DFT results

Ti4BaS8 (space group R-3m, rhombohedral), Se dopant on a S site (Se(S)) (site 1 of 2), 12.5% Se doping
functional: v2-sregTM
density of states within about 0.4 eV of the Fermi level: 0.552 states/eV per atom